dicobalt carbide (Co₂C) in Pnnm, (001) biaxial strain, ε∥ = -2.25%, ε⊥ = 0 by r2SCAN => mean density of states in a window of roughly ±0.2 eV centred on EF 0.813 states/eV per atom, strain energy Es 18.89 meV per atom, mean in-plane stress σ∥ (positive = tensile) -16.24 GPa
Ta5NbC3 in P3m1 by LDA => mean density of states in a window of roughly ±0.2 eV centred on EF 0.252 states/eV per atom